{"formula": "F/SiO2(101) (α-cristobalite, F coverage 4.9 nm⁻²)", "case": "one impact of a neutral 50 eV Ar atom, incident along the normal, on a line that passes 0.67 Å from F 0.9 Å above the top and 1.21 Å from Si 0.6 Å below the top, slab at 0 K", "xc": "RPBE on r²SCAN geometries", "remark": "not checked against measurements; one trajectory, not a mean", "lasting energy change (of the relaxed slab and whatever left it, at rest, over the untouched slab and the free projectile) [eV]": 3.15}
{"formula": "restructured form of amorphous Al2O3 with F", "case": "one impact of a neutral 25 eV Ar atom, incident along the normal, aimed at a point 0.1 Å from the highest atom, which is F, on a line that passes 0.07 Å from F 1.3 Å above the top and 0.98 Å from Al at the top, slab at 0 K", "xc": "RPBE on r²SCAN geometries", "remark": "not checked against measurements; one trajectory, not a mean; a learned potential made the glass", "lasting energy change (of the relaxed slab and whatever left it, at rest, over the untouched slab and the free projectile) [eV]": 1.48}
{"formula": "bare Cu(100) surface", "case": "one impact of a neutral 50 eV Ar atom, incident along the normal, on a line that passes 0.95 Å from Cu at the top and 1.75 Å from Cu at the top, slab at 0 K", "xc": "PBEsol on r²SCAN geometries", "remark": "not checked against measurements; an atom ended towards the impact's periodic image; one trajectory, not a mean", "lasting energy change (of the relaxed slab and whatever left it, at rest, over the untouched slab and the free projectile) [eV]": 2.03}
{"formula": "Si0.5Ge0.5(100)-(2×1), with one Cl on each dimer atom", "case": "one impact of a neutral 50 eV Kr atom, incident along the normal, on a line that passes 0.53 Å from Cl 2.0 Å above the top and 1.22 Å from Ge at the top, slab at 0 K", "xc": "PBEsol on r²SCAN geometries", "remark": "not checked against measurements; the slab is thin for this impact; a longer run might end differently; one trajectory, not a mean", "lasting energy change (of the relaxed slab and whatever left it, at rest, over the untouched slab and the free projectile) [eV]": 4.26}